Computed values

At the DFT (PBEsol) level, TaNi (space group Pnma) (remark: without LO-TO splitting) shows a highest Γ-point phonon frequency of 277 cm⁻¹. According to DFT (PBEsol), Y4Ag4Se3STe4 (space group Pm) (+1.8% shear strain between [001] and [010]) has a calculated smallest valence-to-conduction band gap at the same k-point of 1.500 eV. At the HLE17 level, Ga2Al5P7 (space group R3m) shows a harmonic average of the effective mass of holes over crystal directions of 0.391 mₑ. At the DFT (PBEsol) level, Al8SiCN4S2 (space group Amm2) ([100] axis strained uniaxially by -3%) shows a DOS near E_F (about ±0.4 eV) of 0.142 states/eV per atom, an energy difference ΔE with respect to the unstrained lattice of 6.013 meV/atom and a uniaxial stress (tension positive) of -3.634 GPa. At the HSE06 hybrid DFT level, Ti5Mo4 (space group P-3m1) shows a V/N of 16.0 Å³ per atom. According to PBEsol+SOC, Sc4TiSe3 (space group Cmmm) (remark: not the ground state) has a DOS near E_F (about ±0.2 eV) of 0.780 states/eV per atom, a max. atomic spin moment m_s of 1.522 Bohr magnetons and a maximum absolute local orbital moment of 0.018 Bohr magnetons. At the M06-SX level, Si4H8N2S2 (space group C2/c) shows a calculated smallest valence-to-conduction band gap at the same k-point of 5.144 eV. At the DFT (PBEsol) level, Li3N (space group P6/mmm) (remark: without LO-TO splitting) shows a highest Γ-point phonon frequency of 687 cm⁻¹. According to DFT (PBEsol), BeZn2SSe2 (space group Imm2) has a polycrystalline transverse sound velocity of 2.772 km/s and a θ_D^el of 342.4 K. At the PET-OMat-S (machine-learned potential) level, Co2PtNi2Al5 (space group Amm2) shows a polycrystalline shear modulus in the Voigt-Reuss-Hill approximation of 55.66 GPa, a Young's modulus E in the Hill approximation of 150.1 GPa, a Hill-averaged Poisson ratio of 0.348, an aggregate compressional wave velocity V_P of 5.642 km/s, a polycrystalline transverse sound velocity of 2.722 km/s and a θ_D^el of 392.6 K. According to Stillinger-Weber (force field), Cd2HgSe2Te (space group Cm) has a B_0 of 49 GPa. At the r2SCAN meta-GGA level, K2ZrCl4Br2 (space group I4/m) shows a polycrystalline shear modulus in the Voigt-Reuss-Hill approximation of 6.38 GPa, a Young's modulus E in the Hill approximation of 16.40 GPa, a C11 of 21.12 GPa, a C12 of 5.24 GPa and a C13 of 9.82 GPa. At the DFT-LDA level, Cr2Ti3Hf2N7 (space group R3m) (remark: doubtful: it includes the strain energy of another functional's geometry) shows a formation energy of -1.70 eV per atom. At the DFT (PBEsol) level, Pb2GeO4 (space group I4/mmm) shows a refractive index at 193 nm of 2.270, an absorption index k at 193 nm of 2.066, an isotropically averaged refractive index n(λ → ∞) of 2.671 and a birefringence (n_e − n_o) of -0.063. At the SevenNet-l3i5 (machine-learned potential) level, ZrWMn4 (space group F-43m) shows a polycrystalline shear modulus in the Voigt-Reuss-Hill approximation of 23.63 GPa, a Young's modulus E in the Hill approximation of 68.60 GPa, a C11 of 277.4 GPa, a C12 of 214.6 GPa, a C44 of 19.51 GPa and a Hill-averaged Poisson ratio of 0.452. According to DFT (PBEsol), Ag2InBiI6 (space group R3) has a V/N of 39.1 Å³ per atom. At the r2SCAN meta-GGA level, Hf5Se4 (space group I4/m) (on the lattice of Hf5Te4) shows a DOS near E_F (about ±0.2 eV) of 0.638 states/eV per atom. At the MACE-MPA-0 (machine-learned potential) level, La5Nb2O12 (space group C2/m) shows a B_0 of 130 GPa. At the HSE06 hybrid DFT level, V3Te2Se2 (space group C2/m) (spins antiparallel between neighbouring (010) planes) shows a max. atomic spin moment m_s of 1.921 Bohr magnetons. According to GW (G₀W₀@r²SCAN), YAuOTe (space group Cmme) has a calculated energy band gap of 0.63 eV. At the DFT-LDA level, C17H22O5S (space group P1) (P = 6 GPa) shows a harmonic average of the effective mass of holes over crystal directions of 2.698 mₑ. According to AM05, ZrNbC (space group P-3m1) (P = 5 GPa) has a DOS near E_F (about ±0.4 eV) of 0.730 states/eV per atom. According to DFT (PBEsol), V3Ta2Al (space group P4/mmm) has a DOS near E_F (about ±0.2 eV) of 0.963 states/eV per atom, a polycrystalline shear modulus in the Voigt-Reuss-Hill approximation of 64.59 GPa, a Young's modulus E in the Hill approximation of 172.9 GPa, a C11 of 263.1 GPa, a C12 of 151.4 GPa and a C13 of 123.6 GPa. According to PET-OMat-S (machine-learned potential), LaNiRuGe2 (space group P4/nmm) has a polycrystalline shear modulus in the Voigt-Reuss-Hill approximation of 47.76 GPa, a Young's modulus E in the Hill approximation of 125.9 GPa, a C11 of 181.8 GPa, a C12 of 68.39 GPa, a C13 of 95.02 GPa and a C33 of 156.6 GPa.